DFT results

Compound; System; Functional; Remark; Result
an interstitial O2 molecule in amorphous InGaZnO4 of low density (5.53 g/cm³); mean over sites beside voids; HISS + transition-state theory with r2SCAN prefactors; "a learned potential made the glass; not checked against measurements; it may sooner change its charge at most sites; a lower hop is often missed; one hop doesn't show how mobile it is"; "log10 of the lowest-barrier hop rate per second for O₂ migration, charge 0, at 100 °C -11.3; log10 of the lowest-barrier hop rate per second for O₂ migration, charge 0, at 250 °C -4.9; log10 of the lowest-barrier hop rate per second for O₂ migration, charge 0, at 400 °C -1.4"
initial complex formed by MoI₄ and Si₂H₆ en route to Mo(SiH₃)I₃ and SiH₃I via gas-phase silylation; multiplicity = 3; ωB97M-V//ωB97X-D3(BJ); not checked against measurements; H − H(separated reactants) at 298 K -10.6 kJ mol⁻¹